Calculated properties

[RPBE//rev-vdW-DF2] reaction Ru(Cp)* → Ru* + (Cp)* on Ru(10-15): forward activation barrier from the adsorbed reactant = 1.31 eV